First-principles data

| crystal | symmetry | case | functional | result |
|---|---|---|---|---|
| Na$_{2}$ScTiO$_{4}$ | P2/m | - | PBEsol+DMFT | largest paramagnetic-state d-shell local moment at long times 0.915 Bohr magnetons; largest instantaneous d-shell magnetic moment 1.331 Bohr magnetons |
| SrCaNi$_{4}$F$_{12}$ | C2/m | +1% (001) biaxial strain | PBEsol+DMFT | largest paramagnetic-state d-shell local moment at long times 1.935 Bohr magnetons; largest instantaneous d-shell magnetic moment 1.951 Bohr magnetons |
| Ir$_{3}$Ru$_{4}$ | Imm2 | - | PBEsol+DMFT | largest paramagnetic-state d-shell local moment at long times 0.133 Bohr magnetons; largest instantaneous d-shell magnetic moment 1.585 Bohr magnetons; mass enhancement m*/m 1.131 |
| Mo$_{5}$S$_{2}$Se$_{4}$Te$_{4}$ | P3m1 | - | PBEsol+DMFT | largest paramagnetic-state d-shell local moment at long times 0.196 Bohr magnetons; largest instantaneous d-shell magnetic moment 1.819 Bohr magnetons; mass enhancement m*/m 1.137 |